Computed values

When a neutral H interstitial in TiNb3C2N2 [R3m] (32-atom cell, from the pure elements) is calculated with PET-MAD-S 1.6 (machine-learned potential), the defect formation energy is 1.58 eV.

When a neutral Vac_{Ti} center in Ti2RuRh [Fm-3m, cubic] (supercell size: 32 atoms, reference: pure elements) is calculated with DFT (LDA) (remark: doubtful: it includes the strain energy of another functional's geometry), the defect formation energy is 2.50 eV.

We ran DFT-HSE06 on a neutral Vac_{C} center (site 1 of 2) in Ta5C2N3 [Cm, monoclinic] (supercell size: 30 atoms, reference: pure elements) (remark: doubtful: it includes the strain energy of another functional's geometry) and found that its defect formation energy is 1.86 eV.

When a neutral Vac_{Cu} center (next to 3 Al and 9 Cu) in Ag2Cu3Al2 [R3m, rhombohedral] (supercell size: 28 atoms, reference: pure elements) is calculated with r²SCAN+D3(BJ)-ATM, the defect formation energy is 1.16 eV.

When a neutral Vac_{O} center in Ba2La4Sb3O2 [I4/mmm, tetragonal] (supercell size: 33 atoms, reference: pure elements) is calculated with r²SCAN+D3(BJ), the defect formation energy is 6.81 eV.

When a neutral F vacancy in CdOsF6 [R-3] (32-atom cell, from the pure elements) is calculated with r²SCAN+rVV10 (remark: doubtful: it includes the strain energy of another functional's geometry), the defect formation energy is 3.80 eV.

We ran PET-OMat-S (machine-learned potential) on a neutral In_{Pt} center (next to 6 Ce and 3 In) in CePtIn [P-62m, hexagonal] (supercell size: 27 atoms, reference: pure elements) and found that its defect formation energy is 2.06 eV.

When a neutral Co-on-Al antisite (site 1 of 3) in NbCo4Al5 [P4/mmm] (40-atom cell, from the pure elements) is calculated with mBEEF (remark: doubtful: it includes the strain energy of another functional's geometry), the defect formation energy is 1.42 eV.

We ran DFT-HSE06 on a neutral Vac_{Zr} center in Zr6CN2 [P-31m, trigonal] (supercell size: 27 atoms, reference: pure elements) (remark: doubtful: it includes the strain energy of another functional's geometry) and found that its defect formation energy is 3.94 eV.

We ran MACE-MPA-0+D3(BJ) (machine-learned potential) on a neutral Li interstitial in MgZn3Si2O8 [C2] (28-atom cell, from the pure elements) and found that its defect formation energy is -0.26 eV.

We ran DFT-HSE06 on a neutral Ba interstitial in BaYAgS2Se [Cmcm] (36-atom cell, from the pure elements) (remark: doubtful: it includes the strain energy of another functional's geometry) and found that its defect formation energy is 2.14 eV.

When a neutral Vac_{O} center (next to 2 Nb) in NaBa3Nb2O9 [P-3m1, trigonal] (supercell size: 30 atoms, reference: pure elements) is calculated with DFT-r2SCAN, the defect formation energy is -0.31 eV.

We ran MS1 on a neutral Ca vacancy in CaGa3Al [I4mm] (25-atom cell, from the pure elements) (remark: doubtful: it includes the strain energy of another functional's geometry) and found that its defect formation energy is 2.47 eV.

When a neutral W_{Mo} center in Nb2W3Mo2 [R-3m, rhombohedral] (supercell size: 28 atoms, reference: pure elements) is calculated with DFT-r2SCAN, the defect formation energy is 0.11 eV.

We ran DFT-HSE06 on a neutral Vac_{Li} center in LiGaO2 [I-42d, tetragonal] (supercell size: 32 atoms, reference: pure elements) (remark: doubtful: it includes the strain energy of another functional's geometry) and found that its defect formation energy is 5.94 eV.

We ran SG4 on a neutral Mo_{Nb} center in NbW5Mo2 [I4/mmm, tetragonal] (supercell size: 32 atoms, reference: pure elements) (remark: doubtful: it includes the strain energy of another functional's geometry) and found that its defect formation energy is 0.28 eV.